fluorinated α-Al2O3(0001) with 15.3×10¹⁴ F/cm², reaction Al* + F* + C2H6(g) → Al(C2H5)* + HF(g) at a top Al atom (originally bonded to 3 O and 3 F), 1.37 nm² cell | RPBE//r2SCAN+rVV10 (remark: not checked against measurements) | ΔE_rxn for the ligand-uptake step 3.45 eV
amorphous HfO2 with 6.7 F/nm², reaction HfCl2* + F* + SiCl4(g) → HfCl3* + SiFCl3(g) at a top Hf atom (originally bonded to 5 F and 1 O), 1.19 nm² cell | RPBE//r2SCAN+rVV10 (remark: not checked against measurements; a state may be metastable; one patch of a glass that a learned potential made; the surface is metastable, as it has a lower form) | ΔE_rxn for the ligand-uptake step -0.09 eV